DFT results

[transition-state theory on r2SCAN+rVV10 (no better than guessing on published processes)] bare TiN(100) compared with a-Si3N4 terminated by 4.3 NH2 and 4.3 NH groups per nm², initial uptake of tricarbonyl(2,3-dimethylbutadiene)ruthenium after the inhibitor acetic acid (100 Pa; a layer with a one-molecule gap in each cell wherever it stays), at 10 Pa precursor (remark: this method missed its lab check on sticking probabilities; first steps on ideal surfaces, not a film's selectivity; one patch of a glass that a learned potential made; the limits are for a further step that takes 1 s or no time; the slab has a lower form; this approach missed its lab check on selectivity; uptake on Si3N4 is rough; uptake on TiN(100) may be too low): lower limit of lg(r_TiN(100)/r_Si3N4) at 150 °C = -1.3, lower limit of lg(r_TiN(100)/r_Si3N4) at 250 °C = -3.7, lower limit of lg(r_TiN(100)/r_Si3N4) at 350 °C = -5.7, upper estimate of the log10 relative uptake rate, TiN (100) versus Si3N4, at 150 °C = 11.7, upper estimate of the log10 relative uptake rate, TiN (100) versus Si3N4, at 250 °C = 9.3, upper estimate of the log10 relative uptake rate, TiN (100) versus Si3N4, at 350 °C = 7.4